First-principles data

The chlorine–gallium complex (Cl_C–Ga_Si) in 4H-silicon carbide (4H polytype, charge -1, spin 1/2, on the hexagonal site of C and the hexagonal site of Si, about C1 symmetry, nucleus: Si with 4 C at 1.89 Å and 1 Si at 2.63 Å, 2.63 Å from the atom with the most spin) was studied in hybrid DFT (HSE06) (remark: rough, as it's sensitive to the k-mesh; the isotropic part lacks core polarization), where its smallest-magnitude principal value of the ²⁹Si hyperfine tensor equals -19.1 MHz, its middle principal silicon-29 HFC value by magnitude equals -19.3 MHz and its largest-magnitude principal component of A(²⁹Si) equals -23.7 MHz.
The reaction P-O + HBr → P-Br + H-O of one molecule with one P-O bond in borophosphosilicate glass with three B and two P to 14 Si (modelled as Si28B6P4O75) (at one 1.58 Å bond picked for a low transition state and for a low product, with the attacked P bonded to 4 O, and the leaving O to 1 P and 1 Si at an angle of 137° to the bond) was studied in r2SCAN+rVV10 (remark: not checked against measurements; the glass is a bond-switching model), where its energy of the molecular precursor state relative to the gas-phase molecule plus the empty glass equals -0.54 eV.
one niobium atom on an unsupported 1H-WSe2 monolayer with two neighbouring selenium vacancies on the upper side (relaxed adsorption configuration, approached from below) was studied in r2SCAN+rVV10 (remark: this method missed its lab check), where its z (mid-plane of the sheet = 0) equals -2.61 angstrom.
Within hybrid DFT (HSE06), an ordinary Si-Si bond with 2 additional hydrogen atoms close to the interface between SiO2 and Si0.5Ge0.5(001) coherently strained to Si (depth in Si0.5Ge0.5 = 1.6 Å, relative to interface 1) (remark: one site in one model; the passivant doesn't stay bonded at the defect; its depth differs with its charge) is found to have a M_tot (spin) for charge state +2 of 0.00 μ_B.
A surface Si atom (bonded to 4 Ni and Si, and to F of the adsorbate; 0.1 Å above the adsorbate-free surface's top heavy atom; one of 2 alike) beside reacted TaF5 (split into F4Ta (on Si) and F (on Si)) on clean (010) face of orthorhombic NiSi (Pnma, shortest axis b) (coverage = 0.89/nm2) was studied in PBEsol ΔSCF on r2SCAN+rVV10 geometries (remark: its lab check passed, but had no case like this; the thin slab distorts; the surface is metastable, as it has a lower form; other products may be lower), where its Si 2p3/2 core-level binding energy (CLBE, Fermi-level reference, aligned to one measured peak) equals 100.21 eV and its Si 2p3/2 relative binding energy (substrate line set to zero) equals 0.45 eV.
Within ωB97M-V//r2SCAN+rVV10, the reaction Sb(CH3)3(g) → Sb(CH3)2* + CH3* (dissociative adsorption; Sb(CH3)2 goes to the As atom and CH3 to the Ga atom) at two top atoms that face each other across a trough (bare Ga and bare As) on GaAs(110) clean surface (lateral cell area of 1.35 nm²) (remark: not checked against measurements) is found to have a reactant adsorption energy (negative if bound) of -1.18 eV and an E(product) − E(separated reactants) of -0.74 eV.
Within ωB97M-V with measured sublimation enthalpies, the reaction 1/3 [CuCl]3(g) + 1/2 CH3CH(CH3)OH(g) → Cu(s) + 1/2 CH3C(CH3)O(g) + HCl(g) (remark: this method missed its lab check) is found to have a reaction enthalpy at 298 K of 0.25 eV.
fluorine adatom on the (100) surface of iridium was studied in r2SCAN+rVV10//rev-vdW-DF2 (remark: the same calculation in rev-vdW-DF2 missed its lab check on binding energies), where its ΔG_ads (harmonic approximation, 200 °C, 10 Pa) equals -2.82 eV, its ΔG_ads (harmonic approximation, 300 °C, 10 Pa) equals -2.61 eV and its ΔG_ads (harmonic approximation, 400 °C, 10 Pa) equals -2.41 eV.
The etch step *TiF + HF(g) → *TiF-F + H (on 1 O) (HF splitting its H-F bond) on surface-fluorinated rutile TiO2(110) with F coverages of 5.2 nm⁻² (terminal) and 5.2 nm⁻² (bridging) (A = 1.15 nm² per surface cell) was studied in rev-vdW-DF2//r2SCAN+rVV10 (remark: not checked against measurements; an adsorbed atom ends beneath the surface; other bonds change too; sensitive to the slab's thickness; the surface is metastable, as it has a lower form), where its net energy change ΔE from infinitely separated reactants to the lowest-energy product structure found for the same dissociation (whether or not bonded as in the equation) equals 0.07 eV.
Within HSE06 on r2SCAN geometries, an O atom (bonded to 1 In, 1 Ga and 1 Zn at 1.84 to 2.05 Å) in amorphous In-Ga-Zn oxide (In:Ga:Zn = 2:1:2) (defect-free, quenched sample 5) (remark: such values missed their lab check; a learned potential made the glass) is found to have a ¹⁷O quadrupole coupling C_Q (eQV_zz/h) of 5.85 MHz.
Within r2SCAN on HSE06 geometries, the fluorine–silicon complex (F_O–Si_Hf) in zircon-type hafnium orthosilicate (charge 0, spin 1/2, about C1 symmetry, nucleus: O with 1 Si at 1.60 Å and 1 Hf at 2.15 Å, 2.45 Å from the atom with the most spin) is found to have a ¹⁷O nuclear quadrupole coupling e²Qq/h of 2.44 MHz and a Voronoi spin population of the atom of 0.064 electrons.
Within r2SCAN+rVV10, the etch step *HfF3 + HF(g) → *HfF3-F + H (on 1 OH), where F is shared with Hf (HF splitting its H-F bond; once the site has reacted with 3 HF) on m-HfO2(001), clean surface (A = 1.06 nm² per surface cell) (remark: the surface is metastable, as it has a lower form) is found to have a d(Hf–F) of the new bond in the product of 2.12 angstrom.
Within PBEsol + harmonic transition-state theory on rescaled r2SCAN geometries and vibrations, interstitial bromine diffusion in tungsten mononitride in Pm-3m, no. 221 (resting state: Br_N + kicked-out N) (remark: not checked against measurements; the lowest interstitial has a host atom off its site, which may take a high barrier to reach; in the undisturbed crystal it would dissolve less, bind to vacancies much more strongly and perhaps move faster; the small cell strains the interstitial, raising its energy; one saddle of the network is mostly a move of host atoms, with an assumed prefactor; a lower path may have been missed; most of the impurity would be trapped at vacancies, so a measured diffusivity would be lower) is found to have a log₁₀[D(100 °C)/(m² s⁻¹)] of -67.7, a log₁₀[D(400 °C)/(m² s⁻¹)] of -41.2, a log₁₀[D(800 °C)/(m² s⁻¹)] of -28.9, an effective activation energy of diffusivity, −k_B d(ln D)/d(1/T), at 400 °C of 4.40 eV and a log₁₀ of the diffusivity prefactor in m²/s at 400 °C of -8.2.
Within r2SCAN+rVV10, polar orthorhombic ZrO2 whose cation sites are 3.12% Y and 3.12% Gd, with 1.56% of the O sites vacant to compensate (cell and ions relaxed to zero stress, single Zr30YGdO63 SQS cell) is found to have a cell volume per cation of 34.29 Å³ and a mean anion polar displacement (fluorite reference) of 0.271 angstrom.
Within RPBE//rev-vdW-DF2, *CH3OH → *CH3O + *H over Rh(100) is found to have an activation energy from the adsorbed reactant of 0.68 eV and a transition-state energy relative to the gas-phase reactant of 0.60 eV.
an isolated slab with 6 metal-atom layers built from bulk P42/nmc Hf0.5Zr0.5O2 in the (001) orientation (3.6 × 3.6 × 5.2 Å cell setting, Hf/Zr ordered in alternate layers, 2 excess O bound as peroxide per 26 Å² of each surface) was studied in r2SCAN on r2SCAN+rVV10 geometries (remark: not checked against measurements; it may have no barrier to the lower form; only metastable), where its γ_surf (mean of both faces, relative to the crystal and free O2 at 0 K) equals 1.93 J/m2, its relative energy (references: bulk monoclinic P21/c and free O2, 0 K) equals 629.0 meV per cation and its absolute vacuum-level difference between the two surfaces equals 0.00 eV.
The boron–magnesium complex (B_N–Mg_B) in h-boron nitride in P63/mmc, no. 194 (at the measured lattice, charge +2, spin 1/2, about Cs symmetry, nucleus: Mg with 3 N at 2.15 to 2.18 Å and 1 B at 2.28 Å, part of the defect, 2.28 Å from the atom with the most spin) was studied in hybrid DFT (HSE06) (remark: the isotropic part lacks core polarization), where its smallest-magnitude principal value of the ²⁵Mg hyperfine tensor equals -23.9 MHz, its ²⁵Mg principal hyperfine coupling constant of intermediate magnitude equals -24.7 MHz and its ²⁵Mg HFC principal component A_ii (largest in magnitude) equals -26.0 MHz.
Within RPBE//r2SCAN+rVV10, the etch step (*N)2SiF2 + H(g) → (*N)SiF2• + *NH (H• breaking the Si-N back bond, from the N side; once the site has reacted with 1 HF) on amorphous Si3N4 with F and NH surface densities of 4.3 and 4.3 nm⁻², respectively (site starting with two Si–F bonds (1.58, 1.58 Å) and two Si–N bonds (1.72, 1.74 Å) on one Si, rupture of the 1.74 Å bond, 1.16 nm² per cell) (remark: not checked against measurements; one patch of a glass that a learned potential made; one site of one small amorphous model; the surface is metastable, as it has a lower form) is found to have an E_ads of the reactant (negative if bound) of 0.08 eV and an energy change on forming the product from the separated reactants at the most favourable site identified of -0.64 eV.
An ordered monolayer of the amine C6H7N (R-NH2 → RNH2*, R = phenyl) on bare NiAl(110) (4.33 molecules per nm², 2 per cell) was studied in rev-vdW-DF2 (remark: this kind of calculation missed its lab check; such tilts were far too large), where its average tilt of the tails away from the perpendicular to the surface equals 31 °.
Within RPBE on rescaled r2SCAN geometries, the Cu_Mo–S_Mo defect pair in molybdenum in Im-3m, no. 229 (separated by 4.59 Å, their lattice sites by 4.46 Å, 2 host atoms adjacent to both, 108-site supercell) (remark: the same calculation in r2SCAN missed its lab check on indium's pairs in Cu and Ag; may not be converged with the k-mesh) is found to have a binding energy (positive for attraction) of -0.014 eV.
An ordered alloy with S on 1 of 16 Ge sites in Ge in Fd-3m (neutral Ge15S cell of symmetry F-43m, in shear on (111) along [11-2], other stresses relaxed) was studied in DFT (r2SCAN), where its elastic strain energy per atom at a shear strain of 21% equals 66.7 meV/atom, its elastic strain energy per atom at a shear strain of 24.5% equals 86.7 meV/atom, its elastic strain energy per atom at a shear strain of 26.2% equals 97.2 meV/atom, its elastic strain energy per atom at a shear strain of 28% equals 107.8 meV/atom, its elastic strain energy per atom at a shear strain of 29.8% equals 118.4 meV/atom and its elastic strain energy per atom at a shear strain of 31.5% equals 128.6 meV/atom.
A Zn atom (bonded to 4 O; 3.60 Å from the defect) at interstitial H (charge +1; as a hydroxyl; nearest metals Zn at 2.4 Å, Zn at 2.4 Å, Zn at 2.5 Å, Zn at 2.7 Å and In at 2.7 Å) in amorphous In-Ga-Zn oxide (In:Ga:Zn = 1:1:4) was studied in HSE06 on r2SCAN geometries (remark: such values missed their lab check; a learned potential made the glass; the sign means little, as η is near 1), where its ⁶⁷Zn C_Q equals -15.2 MHz.
An isolated [100] nanowire with a diameter of 0.83 nm, made of purple gold in Fm-3m, no. 225 (18 atoms per unit cell, composition Al12Au6) was studied in RPBE on rescaled r2SCAN geometries (remark: this method missed its lab check on elements' work functions), where its work function Φ equals 4.07 eV.
Within DD-PBE0 on HSE06 geometries, the silver–nitrogen complex (Ag_Zn–N_O) in wurtzite zinc(II) oxide (charge -1, spin 1/2, about C3v symmetry, nucleus: O with 3 Zn at 1.92 to 1.93 Å and 1 Ag at 2.25 Å, 3.59 Å from the atom with the most spin, mean of 3 alike) is found to have a ¹⁷O A_iso of -8.11 MHz, an anisotropic part b of the ¹⁷O hyperfine interaction (A∥ = a_iso + 2b) of -5.17 MHz, a ¹⁷O nuclear quadrupole coupling e²Qq/h of 1.56 MHz and a Voronoi spin population of the atom of 0.029 electrons.